Simulation summary

1. S substituting for Si at the (110) twin boundary in MnP-type NiSi, one solute atom per 0.68 nm²: DFT (r2SCAN) (remark: not checked against measurements; the fracture surfaces are metastable) Rice-Wang ΔW_sep per solute, most favorable free-surface site on either side of the fracture (< 0 embrittling) -2.33 eV, change in work of separation per unit area (solute at its most stable site on either fracture surface) -0.55 J/m², FS segregation energy of the solute from a substitutional site in bulk NiSi, minimum-energy site on either fracture surface (negative = bound) -2.63 eV
2. Fe + Xe system (two neutral atoms in free space), state: lowest found, energy reference: free atoms: scalar-relativistic LDA (remark: not checked against measurements) potential energy of interaction with the atoms 0.3 Å apart 8657.0 eV, potential energy of interaction with the atoms 0.35 Å apart 5843.6 eV, potential energy of interaction with the atoms 0.4 Å apart 4095.0 eV, potential energy of interaction with the atoms 0.45 Å apart 2933.9 eV, potential energy of interaction with the atoms 0.5 Å apart 2098.1 eV, potential energy of interaction with the atoms 0.6 Å apart 1126.9 eV
3. cyclo[C(CHC)CHCHCHCH](ads) → CHCHCHCHCCHC(ads) on Ni(111): RPBE//rev-vdW-DF2 activation energy from the adsorbed reactant 0.96 eV
4. Ga1 In1 O4 Zn1 (P2/m), substitutional chromium on the gallium site (CrGa), Ga and Zn ordered in rows, charge 0, spin 3/2, about Cs symmetry, nucleus: In with 6 O at 2.15 to 2.21 Å, 3.63 Å from the atom with the most spin, mean of 2 alike: hybrid DFT (HSE06) (remark: the sign means little, as η is near 1) quadrupolar coupling constant CQ of ¹¹⁵In 152 MHz, asymmetry parameter of the electric-field-gradient (EFG) tensor 0.91
5. amorphous Al2O3 with 7.2 OH groups/nm², N atom (bonded to 2 N) of intact adsorbed benzotriazole, surface concentration Γ = 0.90 nm⁻²: r2SCAN+rVV10 (remark: one small patch, and a learned potential made the glass; the surface is metastable, as it has a lower form) shortest N–N bond length 1.31 Å, longest N–N bond 1.32 Å, Δz above the uppermost heavy atom of the adsorbate-free surface -0.3 Å
6. Mo(CO)6 on freestanding 1L-MoS2, adsorbed without dissociation, 0.72/nm²: RPBE-D3//r2SCAN+rVV10 (remark: not checked against measurements) adsorption energy, negative when adsorption is favourable -0.42 eV
7. TiO2:Ga,W (α-PbO2 type, 2 Ga_Ti + 1 W_Ti per 8 f.u.), stress-free P1 structure, lowest-energy arrangement identified: HSE06 on r2SCAN+rVV10 geometries (remark: not checked against measurements; the α-PbO2-type cell's phonons weren't tested) computed band gap Eg 4.07 eV
8. gas-phase bond cleavage in AlH(OH)2⁻ yielding Al(OH)2 + H⁻: ωB97M-V//ωB97X-D3(BJ) (remark: not checked against measurements; the ion is at best metastable) reaction energy for dissociation at 0 K 2.81 eV
9. bare wurtzite ZnO(10-10), N atom (in C6H18HfN3; bonded to 2 C and Hf, and to Zn of the surface; one of 2 alike) of the adsorbed product of the step Hf(NMe2)4 → Hf(NMe2)3* + NMe2*, coverage 0.75 per nm²: r2SCAN ΔSCF on r2SCAN+rVV10 geometries (remark: its lab check passed, but had no case like this; the product may have lower forms) N 1s binding energy (referenced to the vacuum level of the adsorbate-free surface, calibrated to one measured line) 403.54 eV
10. one Ni atom on free-standing pristine monolayer 1H-MoS2, at 2% biaxial tension: r2SCAN+rVV10 (remark: this method missed its lab check) binding energy at the global-minimum site with respect to the free atom, positive if bound 3.35 eV, transition-state energy for penetration relative to the free atom -0.62 eV, energy of the Ni atom at its global minimum site, bulk Ni as reference 1.49 eV, energy of the penetration transition state referenced to bulk Ni 4.22 eV
11. bilayer of α-In2Se3-type Ga2S3 (fourfold side up) on α-In2Se3-type Ga2S3 (fourfold side down) midway between AbBcA BaCcB and AbBcA CbAaC stacking, site order: bottom to top, uppercase = anion: rev-vdW-DF2 (remark: not checked against measurements; sensitive to the choice of valence shells) energy measured from that of the AbBcA BaCcB stacking sequence 15.69 meV per unit cell, vdW gap d_vdW (atomic plane to atomic plane) 3.191 Å
12. solution-phase process Si(CH3)3(NHSi(OH)3) + H2O → Si(CH3)3(NH2) + Si(OH)4 (solvent: water), 1 mol dm⁻³ in pure water, undissociated forms, no explicit solvent: r2SCAN-D4/SMD//B3LYP-D4 (remark: checked against only a few measurements) Gibbs free energy of reaction at 25 °C -38.3 kJ mol⁻¹
13. gas-phase dissociative ionization e⁻ + GaMe3(AsH3) → GaMe2(AsH3)⁺ + CH3 + 2 e⁻: ωB97M-V//ωB97X-D3(BJ) (remark: not checked against measurements) thermodynamic energy threshold E_thr at 0 K 8.51 eV
14. amorphous Nb2O5, reaction Nb-O + H2O → Nb-OH + H-O of one molecule with one Nb-O bond, at one 1.86 Å bond picked for a low transition state and for a low product, with the attacked Nb bonded to 5 O, and the leaving O to 2 Nb at an angle of 110° to the bond: r2SCAN+rVV10 (remark: barely checked against measurements; a learned potential made the glass; other bonds change too; probably about 0.2 eV too low, to judge by coupled cluster on molecules; the search is unsure in glasses with a metal; the attacked bond doesn't fully break) Ea (from the molecule's lowest state next to the bond) 0.72 eV
15. rutile IrO2: r2SCAN + Boltzmann transport with electron-phonon scattering (remark: this method missed its lab check) electrical resistivity due to phonon scattering at 295 K, current along a 7.18 μΩ-cm, phonon-limited electrical resistivity along c at 295 K 11.9 μΩ-cm, electron-phonon resistivity ρe-ph at 295 K (inverse of the orientationally averaged conductivity) 8.27 μΩ-cm, electron mean free path λ at 295 K, from the ρλ product and the phonon-limited resistivity 14.3 nm
16. amorphous indium gallium zinc oxide with an atomic ratio of In:Ga:Zn = 3:1:2, H atom (neighbours Zn at 1.92 Å (which has 5 O), In at 1.97 Å (4 O); nearest O at 2.37 and 2.57 Å) with the most spin in its sphere at interstitial H (charge 0; as H on metal; nearest metals Zn at 1.9 Å, In at 2.0 Å, Ga at 2.6 Å, In at 2.9 Å and Zn at 3.0 Å): DFT (r2SCAN) (remark: a learned potential made the glass; the structure isn't a minimum in HSE06; this form is never the stable one in HSE06) s-orbital spin population in the atom's PAW sphere 0.171 electrons